Calculated properties

(110)-oriented Ca2Sr3Ba4 surface (C2/m), film thickness 12.5 Å by hybrid DFT (HSE06) → calculated bandgap 0.0 eV